First-principles data

According to a learned potential, on a structure that the potential relaxed and DFT didn't, Zn2Si2P2O11 (P1) has a V_MLIP (MLIP-relaxed geometry, not DFT-relaxed) of 14.42 Å³ per atom and a machine-learned force field energy above the hull of competing phases (MLFF-optimised geometry, not optimised by DFT) of 32 meV/atom.
According to a learned potential, on a structure that the potential relaxed and DFT didn't, Li4Tc8H3 (lithium technetium hydride) (P-3m1) has a V_MLIP (MLIP-relaxed geometry, not DFT-relaxed) of 11.67 Å³ per atom, a ΔEf with both energy and relaxation from an ML potential instead of DFT of -0.121 eV atom⁻¹ and a machine-learned force field energy above the hull of competing phases (MLFF-optimised geometry, not optimised by DFT) of 70 meV/atom.
According to a learned potential, on a structure that the potential relaxed and DFT didn't, SrLa5In2 (P4/mmm) has a V_MLIP (MLIP-relaxed geometry, not DFT-relaxed) of 32.96 Å³ per atom, a ΔEf with both energy and relaxation from an ML potential instead of DFT of -0.275 eV atom⁻¹ and a machine-learned force field energy above the hull of competing phases (MLFF-optimised geometry, not optimised by DFT) of 58 meV/atom.
According to a learned potential, on a structure that the potential relaxed and DFT didn't, Sc2Mo4Ge3B6 (R-3m) has a V_MLIP (MLIP-relaxed geometry, not DFT-relaxed) of 12.05 Å³ per atom, a ΔEf with both energy and relaxation from an ML potential instead of DFT of -0.491 eV atom⁻¹ and a machine-learned force field energy above the hull of competing phases (MLFF-optimised geometry, not optimised by DFT) of 115 meV/atom.